Calculated properties

crystal & symmetry & case & method & remark & result \\
\hline
Ba2CaAu intermetallic & P4/mmm & V_Ca (q = 0), 32-atom supercell & HISS & - & D(E) averaged from about 0.4 eV below to about 0.4 eV above E_F 0.868 states/eV per atom \\
In4Sn5 & I4/mmm & Ga substituting for Sn (next to 8 In and 4 Sn), 1 in 15 & DFT (PBEsol) & doubtful & D(E) averaged from about 0.4 eV below to about 0.4 eV above E_F 0.460 states/eV per atom \\
hafnium niobium nitride Hf5NbN6 & P-6m2 & - & HSE06 hybrid DFT & - & D(E) averaged from about 0.4 eV below to about 0.4 eV above E_F 0.208 states/eV per atom \\
Ti2ZnSn intermetallic & P4/mmm & V_Zn (q = 0), 32-atom supercell & DFT (PBEsol) & - & D(E) averaged from about 0.4 eV below to about 0.4 eV above E_F 0.861 states/eV per atom \\
yttrium tin arsenide Y10Sn3As3 & P-62m & O_i (q = 0), 32-atom supercell & SOGGA11 & - & D(E) averaged from about 0.4 eV below to about 0.4 eV above E_F 0.691 states/eV per atom \\
MgLaSi2 & I41/amd & neutral Mg-on-Si antisite (3-fold site), 32-atom cell & r2SCAN meta-GGA & - & D(E) averaged from about 0.4 eV below to about 0.4 eV above E_F 0.237 states/eV per atom \\
copper chromium selenide CuCr5Se8 & I-4m2 & - & HISS & - & D(E) averaged from about 0.4 eV below to about 0.4 eV above E_F 0.173 states/eV per atom; electron spin polarization in an energy window around E_F 69.70 %; maximum spin magnetic moment on a single atom 3.551 μ_B \\
Mg2LaInSi & I4mm & Zn substituting for Mg, 1 in 10 & DFT (PBEsol) & - & D(E) averaged from about 0.4 eV below to about 0.4 eV above E_F 0.483 states/eV per atom \\
TaNb3As2P2 & C2 & S_As (site 2 of 2), sublattice concentration 1/8 & DFT (PBEsol) & - & D(E) averaged from about 0.4 eV below to about 0.4 eV above E_F 0.268 states/eV per atom \\
Zr3HfTi2GeSi2 & Amm2 & - & DFT (PBEsol) & - & D(E) averaged from about 0.4 eV below to about 0.4 eV above E_F 0.723 states/eV per atom; mixing energy relative to Zr3Ti3GeSi2 and Zr3Hf3GeSi2 in the P-62m structure 6.067 meV per atom \\
CoNiAl6 intermetallic & R3m & V_Al (q = 0) (site 1 of 6), 32-atom supercell & DFT (PBEsol) & - & D(E) averaged from about 0.4 eV below to about 0.4 eV above E_F 0.680 states/eV per atom; electron spin polarization in an energy window around E_F -29.52 %; total spin magnetic moment of the cell 5.53 μ_B; maximum spin magnetic moment on a single atom 1.248 μ_B \\
Ta3WAl12 intermetallic & Immm & - & DFT (PBEsol) & - & D(E) averaged from about 0.4 eV below to about 0.4 eV above E_F 0.284 states/eV per atom; mixing energy relative to TaAl3 and WAl3 in the I4/mmm structure -3.469 meV per atom \\
Ti2HfIr2CoAl2 & P-4m2 & - & OFR2 & - & D(E) averaged from about 0.4 eV below to about 0.4 eV above E_F 0.709 states/eV per atom \\
rutile VO2 & P42/mnm & - & DFT (PBEsol) & - & D(E) averaged from about 0.4 eV below to about 0.4 eV above E_F 0.545 states/eV per atom; electron spin polarization in an energy window around E_F 68.51 %; maximum spin magnetic moment on a single atom 0.860 μ_B \\
YNb2Al4 intermetallic & I4/mmm & Ta_Nb, sublattice concentration 1/8 & OFR2 & - & D(E) averaged from about 0.4 eV below to about 0.4 eV above E_F 0.581 states/eV per atom \\
CsCl-type CoSi & - & Nb_Co, 6.25% Nb-doped & HSE03 & - & D(E) averaged from about 0.4 eV below to about 0.4 eV above E_F 0.168 states/eV per atom; electron spin polarization in an energy window around E_F 27.61 % \\
YVOSe2 & C2/m & - & r2SCAN meta-GGA & - & D(E) averaged from about 0.4 eV below to about 0.4 eV above E_F 0.235 states/eV per atom; electron spin polarization in an energy window around E_F 90.19 %; maximum spin magnetic moment on a single atom 1.945 μ_B \\
Ta2WMo5N8 & P3m1 & P substituting for N (site 3 of 8), 12.5% P & HSE06 hybrid DFT & - & D(E) averaged from about 0.4 eV below to about 0.4 eV above E_F 0.310 states/eV per atom \\
Fe6CoPt intermetallic & I4/mmm & Pd_Pt, sublattice concentration 1/4 & r2SCAN meta-GGA & - & D(E) averaged from about 0.4 eV below to about 0.4 eV above E_F 0.471 states/eV per atom; electron spin polarization in an energy window around E_F -44.58 %; total spin magnetic moment of the cell 77.68 μ_B; maximum spin magnetic moment on a single atom 3.047 μ_B \\
Sc3Co2In4 intermetallic & P-6 & V_Co (q = 0) (9-fold site), 27-atom supercell & DFT (PBEsol) & - & D(E) averaged from about 0.4 eV below to about 0.4 eV above E_F 0.692 states/eV per atom; electron spin polarization in an energy window around E_F -11.55 %; total spin magnetic moment of the cell 1.452 μ_B; maximum spin magnetic moment on a single atom 0.612 μ_B \\
Sn2Si6C5Ge3 & Pm & neutral Si vacancy (site 6 of 6), 32-atom cell & r2SCAN meta-GGA & - & D(E) averaged from about 0.4 eV below to about 0.4 eV above E_F 0.129 states/eV per atom \\
AgIn2 intermetallic & Fm-3m & V_In (q = 0), 24-atom supercell & HSE06 hybrid DFT & - & D(E) averaged from about 0.4 eV below to about 0.4 eV above E_F 0.321 states/eV per atom \\
Ba2Zn2Al intermetallic & C2/m & Li_Zn (9-fold site), sublattice concentration 1/12 & HSE06 hybrid DFT & doubtful: it relaxed to a cell whose proportions differ from the given one's by over 8% & D(E) averaged from about 0.4 eV below to about 0.4 eV above E_F 0.696 states/eV per atom \\
In7Sn5 intermetallic & Pmm2 & Al_Sn (next to 6 In and 6 Sn), 20% Al-doped & PBEsol+D3(BJ) & doubtful & D(E) averaged from about 0.4 eV below to about 0.4 eV above E_F 0.429 states/eV per atom \\